According to RPBE//r2SCAN+rVV10, the etch step (*O)3Si(CH3) + HF(g) + H2O(g) → (*O)3SiF + CH4(g) + H2O(g) (HF replacing CH3, with H2O as the proton's relay) on low-cristobalite SiO2(101) carrying 4.9 single silanol (≡Si–OH) sites per nm² (1.63 nm² supercell) (remark: not checked against measurements) has a ΔE_ads of the co-adsorbed reactant pair (negative if favorable) of -0.77 eV and a reaction energy from separated reactants to separated products at the most favorable site found of -1.49 eV.